parallel GaS homobilayer undergoing a sliding-induced stacking transition from AbbA BccB to AbbA CaaC, ε_biaxial = +2%, registry given bottom first, anions in caps by LDA (remark: not checked against measurements) → lattice constant set equal to that of the correspondingly strained monolayer 3.603 Å, change in the vacuum-to-vacuum electric potential difference, top minus bottom 34.1 mV, switchable out-of-plane polarization P_2D (half the absolute change in dipole per area) 0.151 pC/m, E_barrier for interlayer sliding 15.43 meV per unit cell, areal sliding energy barrier 1.373 meV Å⁻², peak shear stress between the layers 340 MPa
a bilayer of SnSSe (S-Sn-Se from the bottom) on PtSe2 sliding from AbC AcB to AbC BaC stacking, sites lettered from the bottom, anions in capitals, strained to a common lattice by rev-vdW-DF2 (remark: not checked against measurements) → lattice constant a 3.734 Å
ZrSSe (Se-Zr-S from the bottom) on SnSe2 bilayer sliding from AbC AcB to AbC BaC stacking, site letters run upward, cations lowercase and anions uppercase, layers constrained to equal in-plane lattice constants by optB86b-vdW (remark: not checked against measurements) → lattice constant a 3.766 Å, change in the vacuum-to-vacuum electric potential difference, top minus bottom -145.6 mV, switchable out-of-plane polarization P_2D (half the absolute change in dipole per area) 0.644 pC/m
In2SSe2 quintuple layer of α-In2Se3 type (Se-In-S-In-Se from the top), relaxed from a polar starting structure with the fourfold-coordinated metal at the bottom and the sixfold-coordinated one on top by r2SCAN+rVV10 → lattice constant a 3.990 Å
a bilayer of SnSSe (Se-Sn-S from the bottom) on HfSe2 sliding from AbC AbC to AbC BcA stacking, sites lettered from the bottom, anions in capitals, strained to a common lattice by optB86b-vdW (remark: not checked against measurements) → lattice constant a 3.739 Å, change in the vacuum-to-vacuum electric potential difference, top minus bottom -66.6 mV, switchable out-of-plane polarization P_2D (half the absolute change in dipole per area) 0.295 pC/m
an α-In2Se3-type monolayer of Ga2SeTe2 (Se-Ga-Te-Ga-Te from the bottom), relaxed from a polar start, fourfold metal below and sixfold above by r2SCAN (remark: not checked against measurements; the polar form is unstable; another form is lower than the polar one) → lattice constant a 3.996 Å
a bilayer of GaSe-type Ga2SSe (Se-Ga-Ga-S from the bottom) on HfS2 sliding from AbC AbbA to AbC BccB stacking, sites lettered from the bottom, anions in capitals, strained to a common lattice by r2SCAN+rVV10 (remark: not checked against measurements) → lattice constant a 3.646 Å, biaxial strain ε applied to the HfS2 layer 0.52 %, biaxial strain of the GaSe-type Ga2SSe (Se-Ga-Ga-S from the bottom) layer -0.50 %, magnitude of the electrostatic potential step across a lone GaSe-type Ga2SSe layer on this lattice 0.215 V, change in the vacuum-to-vacuum electric potential difference, top minus bottom -18.9 mV, switchable out-of-plane polarization P_2D (half the absolute change in dipole per area) 0.084 pC/m
parallel bilayer of GaSe-type AlSe on ZrS2 sliding from AbC AbbA to AbC BccB stacking, site letters run upward, cations lowercase and anions uppercase, layers constrained to equal in-plane lattice constants by LDA (remark: not checked against measurements) → lattice constant a 3.651 Å, change in the vacuum-to-vacuum electric potential difference, top minus bottom -49.2 mV, switchable out-of-plane polarization P_2D (half the absolute change in dipole per area) 0.218 pC/m, sliding barrier out of AbC AbbA stacking 25.10 meV per unit cell, activation energy for interlayer sliding per unit area from AbC AbbA stacking 2.174 meV Å⁻², ΔE_s per unit cell, starting from AbC BccB stacking 4.26 meV per unit cell
6-layer WSe2 stacked AbA BcB AbA BcB CaC BcB from bottom to top, stacking listed bottom to top, anions in uppercase by r2SCAN+rVV10 → in-plane lattice parameter a constrained to the monolayer value 3.303 Å, ΔV (top vacuum − bottom vacuum) -49.2 mV, out-of-plane 2D polarisation (positive upwards) -0.436 pC/m
α-In2Se3-prototype monolayer GaInSe2Te (top to bottom Se-In-Te-Ga-Se), relaxed from a polar starting structure with the fourfold-coordinated metal at the bottom and the sixfold-coordinated one on top by r2SCAN (remark: not checked against measurements; another form is lower than the polar one) → lattice constant a 4.020 Å
parallel MoSi2N4 bilayer sliding from AbBcBbA BcCaCcB to AbBcBbA CaAbAaC stacking, ε_biaxial = +4%, registry given bottom first, anions in caps by optB86b-vdW (remark: not checked against measurements) → lattice constant set equal to that of the correspondingly strained monolayer 3.019 Å, change in the vacuum-to-vacuum electric potential difference, top minus bottom -431.4 mV, switchable out-of-plane polarization P_2D (half the absolute change in dipole per area) 1.910 pC/m, peak shear stress between the layers 594 MPa, second-order 2D elastic constant C11 of a single sheet 415.0 N/m, second-order 2D elastic constant C12 of a single sheet 89.9 N/m
5-layer stack of H-MoTe2 in AbA BcB CaC AbA CaC stacking, stacking listed bottom to top, anions in uppercase by r2SCAN+rVV10 → in-plane lattice parameter a constrained to the monolayer value 3.536 Å